Simulation summary

| compound | symmetry | theory | result |
|---|---|---|---|
| CaP2N4 | P21 | DFT-r2SCAN | bulk modulus K 146 GPa |
| NiPrGe | Pnma | phonons alone in r2SCAN, at 300 K | electron λ_mfp (300 K, r2SCAN) 1.8 nm |